Simulation summary

wurtzite GaAs (P6_3mc, hexagonal), Ag incorporated on the Ga sublattice, 1/18 substitution; SevenNet-l3i5 (machine-learned potential); ΔE_sub 1.50 eV
InYAl2N4 (P3m1, trigonal), neutral vacant Y site, biaxially strained by +3% in the (0001) plane (ordered-cell indices), supercell of 32 atoms; PBEsol; calculated largest energy gap near the Fermi level 0.547 eV; calculated HOMO-LUMO gap 0.000 eV
CaCoSb2 (P4/nmm, tetragonal), Mn incorporated on the Co sublattice, 1/8 substitution; r²SCAN+rVV10; mean density of states in a window of roughly ±0.4 eV centred on E_F 0.490 states/eV per atom; spin polarization near E_F -6.06 %; cell spin magnetic moment 13.71 μ_B; largest atomic spin magnetic moment 3.970 μ_B
FeRh2Pt (P4/mmm, tetragonal), neutral vacant Rh site, 32-atom supercell; r²SCAN+rVV10; mean density of states in a window of roughly ±0.4 eV centred on E_F 0.777 states/eV per atom; spin polarization near E_F 2.56 %; largest atomic spin magnetic moment 3.454 μ_B